Computed values

| Crystal | System | Functional | Remark | Result |
|---|---|---|---|---|
| bare TiN(100) surface | surface Ti atom (bonded to 5 N, and to C of the adsorbate; 0.1 Å above the adsorbate-free surface's top heavy atom) beside intact adsorbed butanal, coverage = 0.86/nm2 | r²SCAN ΔSCF on r²SCAN+rVV10 geometries | its lab check passed, but had no case like this | Ti 2p3/2 binding energy shift relative to the substrate peak 0.27 eV; ΔBE_initial(Ti 2p3/2) vs. substrate peak 0.23 eV; final-state component of the Ti 2p3/2 CLS (referenced to the substrate line) 0.04 eV |
| bare RuAl(110) surface | Ti atom (bonded to 4 N, and to Al of the surface) of intact adsorbed Ti(NMe2)4, coverage = 1.00/nm2 | RPBE ΔSCF on r²SCAN+rVV10 geometries | not checked against measurements; less sure for a transition metal in a compound | core-level Ti 2p3/2 binding-energy shift (relative to Ti bonded to 4 N in gaseous Ti(NMe2)4, after adding the adsorbate-free surface's work function) -0.76 eV |
| hydroxylated (001) surface of anatase TiO2 with 4.7 terminal OH groups per nm² | surface Ti atom (bonded to 5 O, and to Cl of the adsorbate; 1.6 Å below the adsorbate-free surface's top heavy atom) beside the adsorbed product of the step O-H* + TiCl4 → O-TiCl3* + HCl, coverage = 0.78/nm2 | PBEsol ΔSCF on r²SCAN+rVV10 geometries | its lab check passed, but had no case like this; the real surface's full reconstruction is left out; the product may have lower forms; less sure for a transition metal in a compound | Ti 2p3/2 binding energy shift relative to the substrate peak -0.05 eV |
| clean C54-TiSi2(001) slab | surface Ti atom (bonded to H and 8 Si, and to B of the adsorbate; level with the adsorbate-free surface's top heavy atom) beside reacted B2H6 (rearranged), coverage = 0.64/nm2 | r²SCAN ΔSCF on r²SCAN+rVV10 geometries | its lab check passed, but had no case like this; the thin slab distorts; the surface is metastable, as it has a lower form; other products may be lower | Ti 2p3/2 binding energy shift relative to the substrate peak 0.60 eV; ΔBE_initial(Ti 2p3/2) vs. substrate peak 0.94 eV; final-state component of the Ti 2p3/2 CLS (referenced to the substrate line) -0.34 eV |
| amorphous InGaZnO4 with 6.9 OH per nm² | Ti atom (bonded to 4 N, and to O of the surface) of intact adsorbed Ti(NMe2)4, coverage 0.86 per nm² | r²SCAN ΔSCF on r²SCAN+rVV10 geometries | not checked against measurements; one small patch, and a learned potential made the glass; the surface is metastable, as it has a lower form; less sure for a transition metal in a compound | core-level Ti 2p3/2 binding-energy shift (relative to Ti bonded to 4 N in gaseous Ti(NMe2)4) 0.15 eV; initial-state part of the Ti 2p3/2 shift (relative to Ti bonded to 4 N in gaseous Ti(NMe2)4) 1.16 eV; final-state (screening) part of the Ti 2p3/2 shift (relative to Ti bonded to 4 N in gaseous Ti(NMe2)4) -1.01 eV |
| bare Ru(0001) | Ti atom (in ClTi; bonded to Cl, and to 3 Ru of the surface) of the adsorbed product of the step TiCl2* → TiCl* + Cl* (earlier: TiCl4 dissociates at its bond to Cl, then the fragment gives Cl to the face), coverage 0.99 per nm² | PBEsol ΔSCF on r²SCAN+rVV10 geometries | not checked against measurements; the product may have lower forms; less sure for a transition metal in a compound | EB(Ti 2p3/2) + Φ(adsorbate-free surface) − EB(Ti 2p3/2 of Ti bonded to 4 Cl in gas-phase TiCl4) -5.22 eV |
| bare Mo(110) | Ti atom (in C6H18N3Ti; bonded to 3 N, and to 2 Mo of the surface) of the adsorbed product of the step Ti(NMe2)4 → Ti(NMe2)3* + NMe2*, coverage 0.89 per nm² | PBEsol ΔSCF on r²SCAN+rVV10 geometries | not checked against measurements; the product may have lower forms; less sure for a transition metal in a compound | core-level Ti 2p3/2 binding-energy shift (relative to Ti bonded to 4 N in gaseous Ti(NMe2)4, after adding the adsorbate-free surface's work function) -1.21 eV |
| pristine iridium (111) substrate | Ti atom (bonded to 4 F, and to Ir of the surface) of intact adsorbed TiF4, coverage = 0.98/nm2 | PBEsol ΔSCF on r²SCAN+rVV10 geometries | not checked against measurements; less sure for a transition metal in a compound | EB(Ti 2p3/2) + Φ(adsorbate-free surface) − EB(Ti 2p3/2 of Ti bonded to 4 F in gas-phase TiF4) -5.35 eV |
| α-cristobalite SiO2(101) slab with single (Q3) silanols at a coverage of 4.9 nm⁻² | Ti atom (in C3H11HfO6Ti; bonded to 4 O) of the adsorbed product of the step Hf-O-H* + Ti(OMe)4 → Hf-O-Ti(OMe)3* + MeOH (earlier: HfCl4 binds at O-H and loses Cl as HCl, then H2O replaces the grafted group's Cl with OH, releasing HCl (three times)), coverage = 0.61/nm2 | r²SCAN ΔSCF on r²SCAN+rVV10 geometries | not checked against measurements; the product may have lower forms; less sure for a transition metal in a compound | core-level Ti 2p3/2 binding-energy shift (relative to Ti bonded to 4 O in gaseous Ti(OMe)4) 0.72 eV; initial-state part of the Ti 2p3/2 shift (relative to Ti bonded to 4 O in gaseous Ti(OMe)4) 1.32 eV; final-state (screening) part of the Ti 2p3/2 shift (relative to Ti bonded to 4 O in gaseous Ti(OMe)4) -0.60 eV |
| gaseous trimethoxo(pentamethylcyclopentadienyl)titanium (Ti(C5Me5)(OMe)3) | Ti atom (bonded to 3 O and 5 C), isolated molecule | PBEsol ΔSCF on r²SCAN+rVV10 geometries | less sure for a transition metal in a compound | EB(Ti 2p3/2) − EB(Ti 2p3/2 of Ti bonded to 4 Cl in gas-phase TiCl4) -3.31 eV |
| bare amorphous Al2O3 | Ti atom (in Cl3Ti; bonded to 3 Cl, and to 2 O of the surface) of reacted TiCl4 (split into Cl3Ti (on Al and O) and Cl (on Al)), coverage 0.90 per nm² | PBEsol ΔSCF on r²SCAN+rVV10 geometries | not checked against measurements; one small patch, and a learned potential made the glass; other products may be lower; less sure, as electrons probably drifted into a level that the hole pulls down; less sure for a transition metal in a compound | EB(Ti 2p3/2) − EB(Ti 2p3/2 of Ti bonded to 4 Cl in gas-phase TiCl4) -0.83 eV |
| bare monoclinic HfO2(001) | Ti atom (in Cl3Ti; bonded to 3 Cl, and to 2 O of the surface) of reacted TiCl4 (split into Cl3Ti (on Hf and O) and Cl (on Hf)), coverage 0.95 per nm² | PBEsol ΔSCF on r²SCAN+rVV10 geometries | not checked against measurements; the surface is metastable, as it has a lower form; other products may be lower; less sure, as electrons probably drifted into a level that the hole pulls down; less sure for a transition metal in a compound | EB(Ti 2p3/2) − EB(Ti 2p3/2 of Ti bonded to 4 Cl in gas-phase TiCl4) -1.62 eV |